Simulation summary

compound; system; theory; remark; result
interstitial H near the interface of Al2SiO5 on GaN(0001); 1.8 Å into the GaN from interface 1, the Ga face, (0001), of GaN against Al2SiO5, bonded to 1 N at charge +1, bonded to 1 Ga at charge -1; HISS; "one site in one model; a metastable level in HSE06; the H stays a proton, with its electrons on the stack's own atoms; the same calculation in HSE06 missed its lab check"; transition level above valence band of GaN (+1/0) 3.88 eV
O interstitial near SiO2 on both polar faces of GaN; 0.2 Å into the GaN from interface 1, the Ga face, (0001), of GaN against SiO2, bonded to 2 Ga + 1 N at charge +2, bonded to 3 Ga at charge -2; HSE06; "one site in one model; one charge is only metastable; this method missed its lab check"; "transition level above valence band of GaN (+2/+1) -0.39 eV; transition level below conduction band of GaN (+2/+1) 3.60 eV; transition level above valence band of amorphous SiO2 (+2/+1) 0.65 eV; transition level below conduction band of amorphous SiO2 (+2/+1) 6.83 eV"
H interstitial near Si3N4 on both polar faces of GaN; GaN side of interface 1 ((0001) Ga face, adjoining Si3N4), distance 2.3 Å, bonded neighbors 1 N for charge +1 and 2 Ga for charge -1; TASK; "one site in one model; one charge is only metastable; the same calculation in HSE06 missed its lab check"; transition level above valence band of GaN (+1/0) 3.43 eV
S on N's site with added H near the interface of Al2O3 on GaN(0001); interface 1 (Al2O3 on Ga-polar GaN(0001)), 4.1 Å into the GaN; TASK; "one site in one model; a metastable level in HSE06; the same calculation in HSE06 missed its lab check"; transition level above valence band of GaN (+1/0) 0.90 eV
O_i near the HfO2/GaN(0001) interface; 5.4 Å into the GaN from interface 2, the N face, (000-1), of GaN against HfO2, bonded to 4 Ga at charge +2, bonded to 2 Ga + 1 N at charge 0; HISS; "one site in one model; a metastable level in HSE06; includes a wider rearrangement of the stack; the defect moves or rebonds away from this site; the same calculation in HSE06 missed its lab check"; "transition level above valence band of GaN (+2/+1) 1.89 eV; transition level above valence band of GaN (+1/0) 1.78 eV"
Al vacancy near the pseudomorphic Al0.25Ga0.75N/GaN(0001) interface; 6.1 Å into the Al0.25Ga0.75N from interface 2, the N-face (000-1) of GaN against Al0.25Ga0.75N, site bonded to 4 N; HSE06; "one site in one model; a metastable level; the defect moves or rebonds away from this site; a broken-symmetry spin state; this method missed its lab check"; "transition level above valence band of GaN (+2/+1) 0.94 eV; transition level below conduction band of GaN (+2/+1) 2.27 eV; transition level above valence band of Al0.25Ga0.75N (+2/+1) 1.21 eV; transition level below conduction band of Al0.25Ga0.75N (+2/+1) 2.51 eV"
Al vacancy near the pseudomorphic Al0.5Ga0.5N/GaN(0001) interface; 6.0 Å into the Al0.5Ga0.5N from interface 2, the N-face (000-1) of GaN against Al0.5Ga0.5N, site bonded to 4 N; r2SCAN; "one site in one model; the same calculation in HSE06 missed its lab check"; "transition level above valence band of GaN (0/-1) 0.74 eV; transition level above valence band of GaN (-1/-2) 1.19 eV; transition level above valence band of GaN (-2/-3) 1.43 eV"